Calculated properties

According to r2SCAN, NaSn3 in Pm-3m, cubic (remark: doubtful) has a mean Fermi velocity of 7.451 10⁵ m/s.